DFT results

cubic rubidium hexafluorosilicate (No. 225), +1% uniaxial strain along [001]
functional: PET-OMAD-S (machine-learned potential)
average volume per atom: 16.7 A^3/atom

SSeTi (No. 156)
functional: PBE+D3(BJ)
average volume per atom: 19.7 A^3/atom